KBeAs (#187), fixed KBeP cell / DFT-r2SCAN / average distance from each atom to its closest neighbor 2.559 angstrom / average distance from the As site to its 3 nearest neighbors 2.156 angstrom
HgPbS2 (#115), external pressure of 1 GPa / DFT-HSE06 / cell volume per atom 30.0 Å^3/atom
ordered MgS0.8Te0.2 (#119) / SG4 / theoretical energy band gap 1.56 eV
zinc silicon nitride (#156), external pressure of 12 GPa / r2SCAN0 / theoretical energy band gap 3.40 eV
Ta6NiPt3 (Amm2), +1.5% biaxial strain in the (100) plane / mBEEF / DOS near E_F (about ±0.2 eV) 0.741 states/eV per atom / strain energy 8.700 meV/atom / ⟨σ_∥⟩ (tension positive) 5.640 GPa
FeMn2CoAl2 (#139) / MACE-MPA-0 (machine-learned potential) / polycrystalline transverse sound velocity 3.485 km s⁻¹ / Debye temperature Θ_D from the average sound velocity 501.7 K
ZrWV2 (#225) / DFT-PBEsol / ρ(300 K) 32.7 uOhm cm
AgSnSb (#216) / HISS+SOC / theoretical energy band gap 0.00 eV